First-principles data

## GaYSe₂ (No. 166), neutral Va_Y center, 28 atoms per supercell, pure elements as reference
SevenNet-l3i5 (machine-learned potential) results
formation enthalpy: 4.55 eV